DFT results

RPBE+D3 predicts that TeSe5 (space group P1) (remark: doubtful: it includes the strain energy of another functional's geometry) has a total energy minus that of the C2 configuration in which 33% of pairs are unlike of -5.941 meV atom⁻¹.